DFT results

Fe3O4 in Fd-3m, No. 227
functional: TASK
average DOS within approximately ±0.4 eV of the Fermi level: 0.486 states/eV per atom
spin polarisation of the electronic states near the Fermi level: -99.98 %
largest on-site spin moment: 4.122 μ_B
expt.: ordered moment = 4 μB (powder, for Fe, 298 K, A (tetrahedral) site, room temperature uncertain)

CuI2O6 in P21/m, No. 11, neutral missing O atom (site 3 of 4), simulation box of 36 atoms
functional: r2SCAN+D3(BJ)
total magnetic moment per cell: 4 μ_B
largest on-site spin moment: 0.708 μ_B

AuBr2Se6 in P-1, No. 2, Cl replacing Br, 1 in every 6 substituted
functional: r2SCAN+D3(BJ)
a-axis length: 4.306 Å
lattice constant b: 7.741 Å
cell parameter along the c axis: 8.005 Å
avg. dopant–NN distance: 2.454 Å
change in cell volume per atom: -0.471 %

CrKLiO4 in I-4, No. 82, (100) face, 5.5 Å thick
functional: PBEsol
electron affinity χ: 2.73 eV

Ag7Au3Sn in P3m1, No. 156, neutral O interstitial, 33-atom cell, chemical potentials of the pure elements
functional: HSE06
remark: doubtful: it includes the strain energy of another functional's geometry
defect formation energy: -0.13 eV

AuNRhSr2 in P4/mmm, No. 123
functional: HISS+SOC
theoretical E_gap: 0.00 eV

In2N6Sc3Y in P-3m1, No. 164, Sn replacing In, 1 in every 8 substituted
functional: r²SCAN
a-axis length: 3.281 Å
cell parameter along the c axis: 15.83 Å
average bond length at the dopant site (6 nearest neighbors): 2.255 Å
change in cell volume per atom: -0.221 %

Ag2SnS2Te in Cmc21
functional: r²SCAN
V/N: 27.3 A^3/atom